DFT-r2SCAN gives LaYAgZn (space group F-43m) a lowest optical phonon at the zone centre (negative if imaginary) of 73.49 cm⁻¹.

DFT-r2SCAN gives MgTi5 (space group P-6m2) (at 5 GPa) a lowest optical phonon at the zone centre (negative if imaginary) of 46.98 cm⁻¹.

SevenNet-l3i5 (machine-learned potential) gives trigonal VTa3Hf2C6 (space group P-3m1) a lowest optical phonon at the zone centre (negative if imaginary) of 68.57 cm⁻¹.

MACE-MPA-0 (machine-learned potential) predicts that Sr2Ir2AlSi (space group P4mm) (-3% biaxial strain in the (001) plane) has a lowest optical phonon at the zone centre (negative if imaginary) of 90.49 cm⁻¹.

SevenNet-0 (machine-learned potential) predicts that Na2SiTeO6 (space group R3) has a lowest optical phonon at the zone centre (negative if imaginary) of 170.8 cm⁻¹.

r²SCAN+D3(BJ) predicts that monoclinic NSe (space group C2/c) (at 2 GPa) has a lowest optical phonon at the zone centre (negative if imaginary) of 39.98 cm⁻¹.

rVV10 predicts that Sn2S2SeTe (space group P3m1) has a lowest optical phonon at the zone centre (negative if imaginary) of 24.30 cm⁻¹.

DFT-PBEsol gives ZnAlSbS (space group R3m) a lowest optical phonon at the zone centre (negative if imaginary) of 53.91 cm⁻¹, a mean lattice thermal conductivity at 300 K of 5.604 W/(m K), a lattice thermal conductivity across the c axis at 300 K of 5.100 W/(m K), a lattice thermal conductivity along the c axis at 300 K of 6.610 W/(m K) and a mean lattice thermal conductivity at 300 K with a single isotope of each element of 5.676 W/(m K).

DFT-PBEsol gives orthorhombic PtLa2Si3 (space group Imm2) a lowest optical phonon at the zone centre (negative if imaginary) of 79.76 cm⁻¹.

DFT-PBEsol gives orthorhombic ScCa2N3 (space group Immm) a lowest optical phonon at the zone centre (negative if imaginary) of 182.9 cm⁻¹.

DFT-PBEsol gives orthorhombic ordered BaScAs0.5P0.5 (space group Imma) a lowest optical phonon at the zone centre (negative if imaginary) of 51.34 cm⁻¹.

HISS predicts that monoclinic ordered Sc0.25In0.25Al0.5N (space group C2/m) has a lowest optical phonon at the zone centre (negative if imaginary) of 177.0 cm⁻¹.

DFT-PBEsol predicts that RbInSbH (space group P3m1) has a lowest optical phonon at the zone centre (negative if imaginary) of 64.44 cm⁻¹.

HISS gives tetragonal Fe2SrC2 (space group I4/mmm) a lowest optical phonon at the zone centre (negative if imaginary) of -278.2 cm⁻¹.

DFT-PBEsol gives CsKH2 (space group R3m) a lowest optical phonon at the zone centre (negative if imaginary) of 56.90 cm⁻¹, a mean electronic relative permittivity of 3.174, a long-wavelength refractive index (mean over directions) of 1.782 and a birefringence (extraordinary less ordinary index) of 0.033.

DFT-PBEsol predicts that monoclinic SnNa2MgSSe3 (space group Cm) (on the lattice of MgAg2SnSSe3) has a lowest optical phonon at the zone centre (negative if imaginary) of 26.50 cm⁻¹.

DFT-PBEsol predicts that rhombohedral TaLaBa2O6 (space group R-3) (+0.8% uniaxial strain along [1-100]) (remark: doubtful: the cells may differ in a second way, such as a distortion that only some of them made, so their differences needn't come from the stated change) has a lowest optical phonon at the zone centre (negative if imaginary) of 67.31 cm⁻¹.

DFT-HSE06 gives monoclinic CdCu2SiSSe3 (space group Cm) (-1.6% uniaxial strain along [100]) a lowest optical phonon at the zone centre (negative if imaginary) of 51.66 cm⁻¹.

DFT-PBEsol gives orthorhombic AlInSbBi (space group Pmm2) (-2.4% biaxial strain in the (010) plane) a lowest optical phonon at the zone centre (negative if imaginary) of 26.25 cm⁻¹.

DFT (LDA) gives cotunnite-type BaF2 a lowest optical phonon at the zone centre (negative if imaginary) of 45.82 cm⁻¹.

DFT-r2SCAN predicts that tetragonal InLi2Br3 (space group P-4m2) (at 4 GPa) has a lowest optical phonon at the zone centre (negative if imaginary) of 30.91 cm⁻¹, a mean electronic relative permittivity of 4.114, a long-wavelength refractive index (mean over directions) of 2.028 and a birefringence (extraordinary less ordinary index) of -0.146.

DFT-HSE06 gives VIr2Zn (space group P4/mmm) (at 8 GPa) a lowest optical phonon at the zone centre (negative if imaginary) of 83.97 cm⁻¹.

DFT-PBEsol predicts that monoclinic ordered Sr0.25Ca0.75Ge (space group Cm) (+2% uniaxial strain along [100]) has a lowest optical phonon at the zone centre (negative if imaginary) of 81.22 cm⁻¹.

DFT-PBEsol gives Pb4GeS3Se2 (space group I4mm) (on the lattice of Pb4SnS3Se2) a lowest optical phonon at the zone centre (negative if imaginary) of -95.08 cm⁻¹.